Computed values

r²SCAN ΔSCF on r²SCAN+rVV10 geometries run on adsorbate-free Ir(111), C atom (bonded to 3 H and C) of intact adsorbed (1,3-cyclohexadiene)(methylcyclopentadienyl)iridium, coverage 0.98 per nm² (remark: its lab check passed, but had no case like this; partly dissociated, with a bond stretched by over 18%) finished: C 1s binding energy (referenced to the Fermi level, calibrated to one measured line) = 284.64 eV
PBEsol ΔSCF on r²SCAN+rVV10 geometries run on α-cristobalite SiO2(101) with 4.9 single silanols per nm², C atom (in C7H20HfN3; bonded to 3 H and N; one of 3 alike) of the adsorbed product of the step O-Hf(NEtMe)3* + MeNH2 → O-Hf(NHMe)(NEtMe)2* + HNEtMe (earlier: Hf(NEtMe)4 binds at O-H and loses NEtMe as HNEtMe), coverage 0.61 per nm² (remark: its lab check passed, but had no case like this; the product may have lower forms) finished: carbon 1s ionisation energy referred to the adsorbate-free surface's vacuum level after calibration against a single measured line = 290.78 eV
r²SCAN ΔSCF on r²SCAN+rVV10 geometries run on hydroxylated wurtzite ZnO(0001), with 5.6 bridging OH per nm², C atom (bonded to 3 H and C) of intact adsorbed EtOH, coverage 0.92 per nm² (remark: the slab has an unscreened polarization field; the slab's own field lowers the top's lines by roughly 0.2 eV against the substrate's; at best metastable, as a reacted form is lower; a bond of the surface opens) finished: carbon 1s ionisation energy referred to the adsorbate-free surface's vacuum level after calibration against a single measured line = 288.67 eV
PBEsol ΔSCF on r²SCAN+rVV10 geometries run on adsorbate-free Pt(111), C atom (in C3H9Si; bonded to 3 H and Si; one of 3 alike) of the adsorbed product of the step SiMe3(NMe2) → SiMe3* + NMe2*, coverage 0.94 per nm² (remark: its lab check passed, but had no case like this; the program warned about the relaxation's electronic state; the product may have lower forms) finished: C 1s binding energy (referenced to the Fermi level, calibrated to one measured line) = 283.13 eV
RPBE ΔSCF on r²SCAN+rVV10 geometries run on adsorbate-free Mo(110), C atom (bonded to O and 2 C, and to Mo of the surface) of intact adsorbed acetone, coverage 0.89 per nm² finished: C 1s binding energy (referenced to the Fermi level, calibrated to one measured line) = 285.12 eV
r²SCAN ΔSCF on r²SCAN+rVV10 geometries run on clean a-InGaZnO4 slab, C atom (in C2H6Al; bonded to 3 H and Al) of reacted AlMe3 (split into C2H6Al (on O and Zn) and CH3 (on In)), coverage 0.86 per nm² (remark: its lab check passed, but had no case like this; one small patch, and a learned potential made the glass; other products may be lower) finished: carbon 1s ionisation energy referred to the adsorbate-free surface's vacuum level after calibration against a single measured line = 289.08 eV
PBEsol ΔSCF on r²SCAN+rVV10 geometries run on clean (110) surface of RuAl, C atom (bonded to 2 H and C, and to Ru of the surface) of intact adsorbed GaEt3, coverage 1.00 per nm² (remark: its lab check passed, but had no case like this; partly dissociated, with a bond stretched by over 18%; at best metastable, as a reacted form is lower) finished: C 1s binding energy (referenced to the Fermi level, calibrated to one measured line) = 283.96 eV
HSE06 ΔSCF on r²SCAN+rVV10 geometries run on surface-hydroxylated m-HfO2(-111) (2.3 OH_t and 2.3 OH_br per nm²), C atom (bonded to 3 H and C) of intact adsorbed Si(nPr)Cl3, coverage 0.76 per nm² (remark: its lab check passed, but had no case like this; at best metastable, as a reacted form is lower) finished: carbon 1s ionisation energy referred to the adsorbate-free surface's vacuum level after calibration against a single measured line = 289.95 eV